HSE run on orthorhombic MgRu6V5 in Immm, (001)-oriented surface, t_film = 18.9 Å finished: DOS near EF (about ±0.2 eV) = 0.627 states/eV per atom
r2SCAN+rVV10 run on Ag2Cu3 in P4/nmm, Mg substituting for Ag (13-fold site), 1 in 16 finished: DOS near EF (about ±0.4 eV) = 0.283 states/eV per atom
r2SCANh run on tetragonal Cd3HgTe4 in P-4m2, Se_Te defect (next to 2 Cd and 2 Hg), 12.5% Se doping (remark: doubtful: differences from other cells or methods may come from unequal k-meshes, smearings or other settings) finished: calculated maximum bandgap in the neighbourhood of the Fermi energy = 1.059 eV, calculated energy gap between occupied and unoccupied states = 1.059 eV; vs measured: Cd0.75Hg0.25Te (alloy, F-43m): optical gap = 1.15 eV (film, electrodeposited as x = 0.72, annealed at 300 C with Hg loss, optical absorption)
HSE run on Y4C2Te in P21/m, neutral C vacancy, 28-atom cell, from the pure elements (remark: doubtful: it includes the strain energy of another functional's geometry) finished: defect formation energy = 0.97 eV